Calculated properties

crystal, case, method, remark, thermochemical threshold at 0 K [eV]
the gas-phase dissociative electron attachment e⁻ + FeO(OH) → FeO + OH⁻, -, ωB97M-V//ωB97X-D3(BJ), not checked against measurements; a ground state's spin is unsure, 2.07
the gas-phase dissociative ionization e⁻ + SeHEt → SeH + C2H5⁺ + 2 e⁻, -, B2GP-PLYP-D3(BJ)//ωB97X-D3(BJ), not checked against measurements, 10.64
the gas-phase dissociative electron attachment e⁻ + HfHCl2 → HfCl2 + H⁻, -, ωB97M-V//ωB97X-D3(BJ), not checked against measurements, 2.16
the gas-phase dissociative electron attachment e⁻ + RuOCl → RuCl + O⁻, -, ωB97M-V//ωB97X-D3(BJ), "not checked against measurements; unsure, as CCSD(T) disagrees; a ground state's spin is unsure", 2.90
CHClBr + H⁻ channel of DEA to gaseous CH2ClBr, -, r²SCAN-D4//ωB97X-D3(BJ), not checked against measurements, 3.17
reaction W(CO)2(N2)(g) + e⁻ → W(CO)2⁺(g) + N2(g) + 2e⁻, -, B2GP-PLYP-D3(BJ)//ωB97X-D3(BJ), not checked against measurements; a ground state's spin is unsure, 9.08
the gas-phase dissociative ionization e⁻ + RuOF3 → RuF3⁺ + O + 2 e⁻, -, r²SCAN-D4//ωB97X-D3(BJ), not checked against measurements; a ground state's spin is unsure, 14.79
dissociative electron attachment to gas-phase IrBr(CO)3 producing IrBr(CO)2⁻ and CO, -, B2GP-PLYP-D3(BJ)//ωB97X-D3(BJ), not checked against measurements, -0.65
reaction IrO2Br2(g) + e⁻ → IrOBr2⁺(g) + O⁻(g) + e⁻, -, r²SCAN-D4//ωB97X-D3(BJ), not checked against measurements, 11.31
gas-phase dissociative electron attachment e⁻ + SiEt(NMe2)2 → SiEt(NMe2)⁻ + NMe2, -, PBE0-D3(BJ)//ωB97X-D3(BJ), not checked against measurements, 2.27
Hf(OH)2 + O⁻ channel of DEA to gaseous HfO(OH)2, -, r²SCAN-D4//ωB97X-D3(BJ), not checked against measurements, 5.93
gas-phase dissociative electron attachment e⁻ + Hacnac → CH3NHC(CH)CH3⁻ + CH3CO, parent molecule: 4-methylamino-3-penten-2-one, B2GP-PLYP-D3(BJ)//ωB97X-D3(BJ), not checked against measurements, 3.84
the gas-phase dissociative electron attachment e⁻ + Ga(EtCp)Me → Ga(EtCp) + CH3⁻, -, r²SCAN-D4//ωB97X-D3(BJ), not checked against measurements, 0.43
the gas-phase dissociative electron attachment e⁻ + Hf(OH)3 → Hf(OH)2 + OH⁻, -, B2GP-PLYP-D3(BJ)//ωB97X-D3(BJ), not checked against measurements, 3.72
the gas-phase dissociative electron attachment e⁻ + B(OMe)2 → B(OMe) + OCH3⁻, -, ωB97M-V//ωB97X-D3(BJ), not checked against measurements, 1.98
gas-phase ion-pair process e⁻ + P(NH2)3 → P(NH2)2⁺ + NH2⁻ + e⁻, -, CCSD(T)//ωB97X-D3(BJ), not checked against measurements, 8.81
gas-phase dissociative electron attachment e⁻ + NbMe3 → NbMe2 + CH3⁻, -, PBE0-D3(BJ)//ωB97X-D3(BJ), not checked against measurements, 2.79
dissociative electron attachment to gas-phase Ru(CO)4(N2) producing Ru(CO)4⁻ and N2, -, B2GP-PLYP-D3(BJ)//ωB97X-D3(BJ), not checked against measurements, -1.60
gas-phase EI fragmentation pathway TiCl3 + e⁻ → TiCl2 + Cl⁺ + 2e⁻, -, ωB97M-V//ωB97X-D3(BJ), not checked against measurements, 17.37
gas-phase EI fragmentation CHF2Cl + e⁻ → [CHF2]⁺ + Cl + 2e⁻, -, B2GP-PLYP-D3(BJ)//ωB97X-D3(BJ), this method's mean absolute error is over its lab check's limit, 12.24
gas-phase ion-pair formation e⁻ + TaCl(OEt) → Ta(OEt)⁺ + Cl⁻ + e⁻, -, ωB97M-V//ωB97X-D3(BJ), not checked against measurements; a ground state's spin is unsure; spin-contaminated, 8.40
gas-phase EI fragmentation pathway SnCl3(OCH2CF3) + e⁻ → SnCl2(OCH2CF3) + Cl⁺ + 2e⁻, -, B2GP-PLYP-D3(BJ)//ωB97X-D3(BJ), not checked against measurements, 16.36
gas-phase dissociative electron capture by [InBr3(py)] producing [InBr3]⁻ and neutral pyridine, py: pyridine, ωB97M-V//ωB97X-D3(BJ), not checked against measurements, -1.10
the gas-phase dissociative ionization e⁻ + CoH2Cl → CoH2⁺ (rearranged) + Cl + 2 e⁻, -, PBE0-D3(BJ)//ωB97X-D3(BJ), "not checked against measurements; a ground state's spin is unsure; a species has a lower, rearranged form", 9.55